Computed values

Task: estimate the PET-OMat-S (machine-learned potential) result for the (110) surface of TiSnS4 (space group Imma) (10.0 Å film).
Answer: surface energy 0.25 J/m^2

Q: What does DFT-r2SCAN give for FeIrGa(10$\bar{1}$0) surface (space group P$\bar{6}$2m) (4.1 Å film)?
A: The surface energy is 1.97 J/m^2.

Q: What does DFT-r2SCAN give for ZnNbF$_6$(11$\bar{2}$0) surface (space group P312) (10.0 Å film)?
A: The surface energy is 0.83 J/m^2.

Task: estimate the MACE-MPA-0+D3(BJ) (machine-learned potential) result for the (110) surface of thortveitite-type Ca2As2O7 (space group C2/m) (16.6 Å film) (remark: doubtful: the cells may differ in a second way, such as a distortion that only some of them made, so their differences needn't come from the stated change).
Answer: surface energy 0.76 J/m^2

Q: What does DFT-HSE06 give for Rh$_4$Al(110) surface (space group I4/m) (12.6 Å film) (remark: doubtful: it includes the strain energy of another functional's geometry)?
A: The surface energy is 2.53 J/m^2.

Task: estimate the MACE-MPA-0 (machine-learned potential) result for LaFeSi$_2$(100) surface (space group Cmcm) (6.2 Å film).
Answer: surface energy 1.42 J/m^2

Q: What does WC give for K$_2$MgGeS$_4$(100) surface (space group C2) (3.5 Å film) (remark: doubtful: it includes the strain energy of another functional's geometry)?
A: The surface energy is 0.35 J/m^2.

Q: What does AM05 give for TiGeO$_4$(001) surface (space group P2$_1$/c) (4.9 Å film) (remark: doubtful: it includes the strain energy of another functional's geometry)?
A: The surface energy is 0.99 J/m^2.